Calculated properties

* orthorhombic NbV$_{2}$Mn$_{6}$(100) surface [Fmmm]: r2SCAN workfunction 4.40 eV
* rhombohedral ZnIn$_{2}$SnO$_{6}$ [R3]: r2SCAN+rVV10 mean atomic volume 11.9 A^3/atom
* CsCuF2 [Pa-3]: r2SCAN+U mean atomic volume 24.9 A^3/atom
* orthorhombic Mn$_{13}$Pd$_{7}$Cu [Imm2]: r2SCAN largest local moment 3.98 Bohr magnetons, net magnetization 0.15 T, magnitude of the spin polarisation of the Fermi-level density of states 6 %, energy of the lowest non-ferromagnetic order relative to the ferromagnetic state -230 meV per magnetic atom
* triclinic Li$_{9}$Al$_{13}$Cr$_{6}$O$_{30}$ [P$\bar{1}$]: r2SCAN+U total magnetic moment per atom 0.00 μ_B/atom
* tetragonal ordered TiFeCoSn$_{0.5}$Ge$_{0.5}$ [P$\bar{4}$m2], double counting: fixed, bands: pbesol, kelvin: 600: PBEsol+DMFT at 600 K with a fixed double counting share of the density of states projected onto magnetic ions at the poorer gap edge in dynamical mean-field theory (0 if there is no gap or a wide band sets it) 0.00 %
* Pb5O4 [Pmmn]: r2SCAN+rVV10 E$_{f}$ -1.12 eV/atom
* orthorhombic LiV$_{2}$Mo$_{4}$N$_{8}$ [Pbam]: r2SCAN total magnetic moment per atom 0.00 μ_B/atom
* Na4SnO4 [P-421c], (110) surface: r2SCAN ionisation energy 4.46 eV
* TiV2C [P4/nmm]: r2SCAN density ρ 5.49 g/cm3, energy above the lowest-energy combination of other phases 29 meV per atom, atomization energy per atom 5.90 eV/atom, DOS at the Fermi level 0.67 per eV per atom
* orthorhombic Cu$_{2}$Ni$_{2}$O$_{5}$ [Pnnm]: r2SCAN+U mean atomic volume 10.1 A^3/atom
* monoclinic BaLa$_{3}$O$_{3}$ [C2]: r2SCAN total magnetic moment per atom 0.01 μ_B/atom
* tetragonal ZrNb$_{3}$Fe$_{8}$ [P$\bar{4}$m2]: PBEsol density ρ 8.87 g/cm3, energy above the lowest-energy combination of other phases 24 meV per atom, DOS at the Fermi level 1.13 per eV per atom
* monoclinic Y$_{2}$Co$_{2}$Se$_{5}$ [C2/c]: r2SCAN+rVV10 mean atomic volume 25.4 A^3/atom
* orthorhombic W$_{2}$NiC$_{2}$ [Imm2]: r2SCAN (remark: the magnetic order is undecided) total magnetic moment per atom 0.06 μ_B/atom
* Cr2GeO5 [P-1]: r2SCAN+U+rVV10 E$_{f}$ -2.18 eV/atom
* monoclinic SrSc$_{2}$O$_{4}$ [P2$_{1}$/m]: r2SCAN density ρ 4.15 g/cm3, atomization energy per atom 6.65 eV/atom; vs lab value: SrSc2O4 (Pnma): density = 4.59 g/cm³
* orthorhombic LiLaV$_{2}$O$_{6}$(111) surface [Cmmm]: r2SCAN (remark: perhaps lowered by a distortion) surface formation energy 1.00 J/m2
* Cu6InP3 [R3m]: r2SCAN+rVV10 total magnetic moment per atom 0.00 μ_B/atom
* cubic Sc$_{2}$TiMn [Fm$\bar{3}$m]: r2SCAN total magnetic moment per atom 0.10 μ_B/atom
* alpha-PbO2-type TiO$_{2}$: r2SCAN+U E$_{f}$ -3.30 eV/atom; vs lab value: TiO2 (rutile, P42/mnm): formation enthalpy = -944 kJ/mol (298 K)
* triclinic Cs$_{10}$MoAs$_{14}$O$_{3}$SI$_{2}$ [P1], no spin: r2SCAN+rVV10 density ρ 4.13 g/cm3, atomization energy per atom 3.28 eV/atom
* hexagonal Cd$_{3}$CoFeCr$_{7}$S$_{16}$ [P6$_{3}$mc]: r2SCAN mean atomic volume 18.9 A^3/atom
* monoclinic Cu$_{5}$I$_{2}$O$_{12}$ [C2/m]: r2SCAN+U bulk modulus B 51 GPa